{"compound": "Zn-substituted wurtzite MgO (1 Zn replacing Mg, 16 formula units)", "system": "at equilibrium lattice parameters", "method": "HSE06 on r2SCAN+rVV10 geometries", "remark": "not checked against measurements; the wurtzite cell's phonons weren't tested", "energy relative to rock salt [meV per formula unit]": 89.9}